Simulation summary

Calculations on the gas-phase dissociative electron attachment e⁻ + NEt3 → CH3CH2N(CH2)CH2CH3 + CH3⁻ (parent molecule: triethylamine) with r2SCAN-D4//ωB97X-D3(BJ) (remark: not checked against measurements) yield a thermochemical threshold energy at 0 K of 3.13 eV. With ωB97M-V//ωB97X-D3(BJ), we obtain for the gas-phase dissociative ionization e⁻ + SiH2(OEt) → SiH2⁺ + OEt + 2 e⁻ (remark: not checked against measurements; a structure keeps a stray imaginary mode) a thermochemical threshold energy at 0 K of 12.59 eV. With ωB97M-V//ωB97X-D3(BJ), we obtain for the gas-phase ion-pair formation e⁻ + MgMe2 → MgMe⁺ + CH3⁻ + e⁻ (remark: not checked against measurements) a thermochemical threshold energy at 0 K of 9.28 eV. Calculations on the gas-phase dissociative ionization e⁻ + YCl2I → YClI + Cl⁺ + 2 e⁻ with ωB97M-V//ωB97X-D3(BJ) (remark: not checked against measurements) yield a thermochemical threshold energy at 0 K of 18.35 eV. With r2SCAN-D4//ωB97X-D3(BJ), we obtain for the gas-phase dissociative electron attachment e⁻ + InF3(SMe2) → InF3⁻ + Me2S (remark: not checked against measurements) a thermochemical threshold energy at 0 K of -1.20 eV. Calculations on the process CH₂F(g) + e⁻ → CHF(g) + H⁺(g) + 2e⁻ with B2GP-PLYP-D3(BJ)//ωB97X-D3(BJ) (remark: not checked against measurements) yield a thermochemical threshold energy at 0 K of 17.69 eV. With PBE0-D3(BJ)//ωB97X-D3(BJ), we obtain for the gas-phase dissociative electron attachment e⁻ + SiHMe2Cl → SiHMeCl⁻ + CH3 (remark: not checked against measurements) a thermochemical threshold energy at 0 K of 2.28 eV. With PBE0-D3(BJ)//ωB97X-D3(BJ), we obtain for the gas-phase dissociative electron attachment e⁻ + BMe2(OH) → BMe(OH) + CH3⁻ (remark: not checked against measurements) a thermochemical threshold energy at 0 K of 4.36 eV.